First-principles data

With DFT-r2SCAN, we obtain for Y8BSe3S4 (space group R-3m) a bulk modulus of 87 GPa.

Calculations on Ca2Rh4ZnGa3 (space group P-4m2) with DFT-r2SCAN yield a bulk modulus of 114 GPa.

Calculations on Mn2FePt9 (space group P4/mmm) with DFT-r2SCAN yield a bulk modulus of 235 GPa.

With DFT-r2SCAN, we obtain for V4Mo3Sn (space group P4/mmm) a bulk modulus of 212 GPa.

Calculations on Zr2CoP (space group P2_1/m) with DFT-r2SCAN yield a bulk modulus of 149 GPa.

With r²SCAN+rVV10, we obtain for AgGe2Te3 (space group Immm) a bulk modulus of 61 GPa.

Calculations on La3Ga (space group P6_3/mmc) with DFT-r2SCAN yield a bulk modulus of 40 GPa.

Calculations on NdMo2SbO9 (space group C2/c) with DFT-r2SCAN yield a bulk modulus of 47 GPa.

With DFT-r2SCAN, we obtain for Sr3Ni2Zn4 (space group C2/m) a bulk modulus of 43 GPa.

With DFT-r2SCAN, we obtain for WMn2B (space group Cmcm) a bulk modulus of 253 GPa.

With r²SCAN+rVV10, we obtain for Ba2InGaN (space group P2_1/m) a bulk modulus of 37 GPa.

Calculations on LaMg8Zn4 (space group I4/mmm) with DFT-r2SCAN yield a bulk modulus of 51 GPa.